Computed values

We ran r2SCAN meta-GGA on Fe2RuPt8 (C2/m) and found that its N(E_F) is 0.79 per eV per atom.
When O2 Si1 (No. 82) is calculated with r2SCAN meta-GGA, the energy separation ΔE to the next valence band is 0.09 eV.
We ran r2SCAN meta-GGA on Ca1 F6 Hg1 K2 (No. 14) and found that its absolute value of the nuclear quadrupole coupling constant of calcium is 0.395 MHz and its highest pure quadrupole resonance frequency of calcium is 0.080 MHz.
When Au2 Sb1 (No. 63) is calculated with r2SCAN meta-GGA, the bare intraband plasma frequency ħω_p is 7.33 eV, the smallest eigenvalue of the unscreened plasma frequency tensor is 6.91 eV, the lowest-energy plasmon is 9.46 eV, the plasmonic FOM (−Re ε/Im ε) at 633 nm is 1.3, the percentage of solar radiation absorbed by an opaque slab is 19 % and the visible light transmittance of a 10 nm film is 17 %.
When RbAgHfF6 (P-31c) is calculated with r2SCAN meta-GGA, the volume is 20.0 Å³ per atom.
When Au2 Gd1 O4 (No. 15) is calculated with r2SCAN meta-GGA, the mean Bader atomic volume of gadolinium is 14.1 Å³, the mean Bader atomic volume of gold is 16.2 Å³ and the mean Bader atomic volume of oxygen is 11.4 Å³.
We ran r2SCAN meta-GGA on Co3 Ir1 Ti4 (No. 166) and found that its volume is 13.8 Å³ per atom.
When Ge1 Pd1 Y1 (No. 44) is calculated with r2SCAN meta-GGA, the modulus of rigidity (G) is 51.5 GPa, the elastic modulus (E) is 133 GPa, the negative ratio of transverse to axial strain is 0.29, the ρ is 7.63 g/cm³, the hydrostatic bulk modulus is 106 GPa and the elastic anisotropy index Aᵁ is 0.22.
We ran r²SCAN+rVV10 on Cs4 S6 Si1 Tc1 (No. 1) and found that its energy above the ground-state hull is 61 meV per atom, its cohesion energy is 3.94 eV per atom and its ρ is 3.57 g/cm³.
When B2 Ba1 Mg1 O5 (No. 14) is calculated with r2SCAN meta-GGA, the absolute value of the nuclear quadrupole coupling constant of magnesium is 9.14 MHz and the highest pure quadrupole resonance frequency of magnesium is 2.64 MHz.
We ran r²SCAN+rVV10 shifted to the HSE06 gap on In1 Sc1 Se3 Zn1 (No. 63) and found that its calculated absorption edge offset above E_g is 0.39 eV, its direct optical absorption onset E_onset at 10 μm⁻¹ is 2.68 eV, its α at 589 nm (direct transitions only) is 0.83 per μm and its theoretical maximum power conversion efficiency of a 0.5 μm thick solar cell from direct absorption is 16.8 %.
When P1 S3 Se1 (No. 14) is calculated with r²SCAN+rVV10 shifted to the HSE06 gap, the long-wavelength refractive index is 2.43, the electronic dielectric constant is 5.90, the optical constant n at 589 nm is 2.62, the birefringence Δn at long wavelengths is 0.341, the birefringence Δn at 589 nm is 0.437 and the direct optical absorption onset E_onset at 1 μm⁻¹ is 2.75 eV.
When Ca1 Cu1 F5 (No. 14) is calculated with HSE06 hybrid DFT, the calculated E_g^dir is 3.71 eV.
We ran HSE06 hybrid DFT on Ag3 Ca2 F7 (No. 36) and found that its calculated E_g^dir is 3.38 eV and its calculated band gap in the presence of spin-orbit coupling is 3.23 eV.
When Au2 Sn1 Zn1 (No. 11) is calculated with r2SCAN meta-GGA, the volume-normalized absorption cross section of a small nanosphere in water (400–700 nm) is 11 μm²/μm³ and the volume-normalized absorption cross section of a small nanosphere in water (700–1350 nm) is 1.7 μm²/μm³.
When Ni2 Y3 Zn4 (No. 12) is calculated with r2SCAN meta-GGA, the mean Bader atomic volume of yttrium is 15.9 Å³, the mean Bader atomic volume of nickel is 20.6 Å³ and the mean Bader atomic volume of zinc is 20.2 Å³.